Computed values

According to r2SCAN meta-GGA, Ge substituting for Ga (site 1 of 2) in GaAlB2N4 [P3m1] (25% Ge) has a cell parameter a of 2.849 Å, a unit-cell edge length c of 19.11 Å, an average distance from the dopant site to its 4 nearest neighbors of 1.968 Å and a change in average atomic volume of 0.189 %.
At the r2SCAN meta-GGA level, GaAu4Hf (1 0 0) [Cmmm] (9.8 Å thick) shows an electronic DOS in a window of about ±0.2 eV centered on the Fermi energy of 0.415 states/eV per atom.
According to GLLB-SC, an atomically thin sheet of Mo3W2S6Se4 [Cm] (number of layers: 2) has a calculated band gap E_g of 1.74 eV.
According to HSE12s, Mo6Nb (10-10) [R-3] (6.8 Å thick) (remark: doubtful: it includes the strain energy of another functional's geometry) has a surface formation energy of 3.50 J m⁻².
According to r2SCAN meta-GGA, the neutral yttrium self-interstitial in Pd2Y3 [P4/mbm] (30-atom cell, Pd-rich growth conditions) (remark: doubtful: a label or description may not fit the structure that was computed) has a formation energy E_f of 3.61 eV.
According to r2SCAN+D3(BJ), an atomically thin sheet of ZrS2Br2 [P-1] (number of layers: 4) (remark: doubtful: the cell may not be fully relaxed) has an E_vac − E_VBM of 6.27 eV.
At the MS1 level, NiPd4 [I4/mmm] shows a calculated band gap E_g of 0.00 eV.
According to PET-OMAD-S (machine-learned potential), substitutional copper on the ruthenium site in CoRuVSi3 [R3m] (1 in every 4 substituted) has a substitution energy of 0.68 eV.
According to r2SCAN+rVV10, substitutional manganese on the indium site in fluorite-type In2Au (1 in every 16 substituted) has an electronic DOS in a window of about ±0.4 eV centered on the Fermi energy of 0.312 states/eV per atom, a spin polarisation near the Fermi level of -2.69 %, a total magnetic moment per cell of 4.463 Bohr magnetons and a maximum atom-resolved spin moment of 4.456 Bohr magnetons.
According to DFT (PBEsol), Fe2CoPt5Ni4 [P1] has a formation enthalpy of -0.09 eV atom⁻¹.
At the r2SCAN meta-GGA level, ZrScSr2O6 (0 1 0) [P21/c] (11.6 Å thick) shows an electronic DOS in a window of about ±0.2 eV centered on the Fermi energy of 0.974 states/eV per atom.
At the PBEsol+DMFT level, substitutional iron on the aluminum site in AlNb2C MAX phase (12.5% Fe substitution) shows a largest screened d-shell local moment in the paramagnetic phase of 2.455 Bohr magnetons and a largest instantaneous d-electron local moment of 2.712 Bohr magnetons.
According to MACE-MPA-0 (machine-learned potential), Ag2Sr2AsSb [Amm2] has a V/N of 27.0 A^3/atom.
At the r2SCAN+SOC level, substitutional cobalt on the rhodium site (site 2 of 2) in RhNb [P2/m] (1 in every 12 substituted) shows an electronic DOS in a window of about ±0.4 eV centered on the Fermi energy of 0.907 states/eV per atom.
At the PBEsol+DMFT level, NbCrCN (11-20) [R3m] (6.1 Å thick) shows a largest screened d-shell local moment in the paramagnetic phase of 0.807 Bohr magnetons, a largest instantaneous d-electron local moment of 2.081 Bohr magnetons and a QP mass enhancement of 1.549.
At the HSE06+D3(BJ) level, H substituting for O in AgNCO [P21/m] (1 in 8) shows a calculated width of the largest electronic gap close to E_F of 3.026 eV, a calculated HOMO-LUMO energy gap ΔE_HL of 1.366 eV, a total magnetic moment per cell of 1 Bohr magnetons and a maximum atom-resolved spin moment of 0.305 Bohr magnetons.
At the PET-OMAD-S (machine-learned potential) level, AuY2Si2 [P4/mbm] shows a bulk modulus K of 87 GPa.
According to PET-OMAD-S (machine-learned potential), BaAg5Zn2 [Immm] has a bulk modulus K of 65 GPa.
According to PBEsol+DMFT, Co2MgP2 [I4/mmm] has a largest screened d-shell local moment in the paramagnetic phase of 0.156 Bohr magnetons and a largest instantaneous d-electron local moment of 1.338 Bohr magnetons.
At the HSE06 hybrid DFT level, a neutral missing selenium atom in Fe2Cu2Ba3O5Se2 [I4/mmm] (periodic cell with 28 atoms) (remark: not the ground state) shows an electronic DOS in a window of about ±0.4 eV centered on the Fermi energy of 0.129 states/eV per atom, a spin polarisation near the Fermi level of -67.53 %, a total magnetic moment per cell of 19.99 Bohr magnetons and a maximum atom-resolved spin moment of 4.064 Bohr magnetons.
According to r2SCAN meta-GGA, Rh4TiHf5 [P4/mmm] has a calculated band gap E_g of 0.00 eV.
According to r2SCAN meta-GGA, a neutral arsenic antisite on the phosphorus site in In4PAs3 [Pmn21] (periodic cell with 32 atoms) has a mean radial shift ⟨Δr⟩ of the defect's first neighbours (negative if inward) of 0.059 Å and a largest host-atom relaxation distance of 0.069 Å.
According to r2SCAN+rVV10, substitutional silver on the nickel site (site 2 of 2) in Al5Ni4Ti [P4/mmm] (1 in every 16 substituted) has a substitution energy of 1.78 eV.
At the DFT (PBEsol) level, substitutional selenium on the germanium site (site 1 of 2) in GeS2 [Fdd2] (1 in every 12 substituted) shows a substitution energy of 2.27 eV.